sphene (calcium titanosilicate) (C2/c) | HSEsol, Reuss's bound, as under hydrostatic pressure | bulk modulus 136 GPa [observed: bulk modulus 131.4 GPa (titanite A2/a, isothermal, high-pressure A2/a phase, fit to data above 3.6 GPa, K' fixed at 4, high-pressure X-ray diffraction)]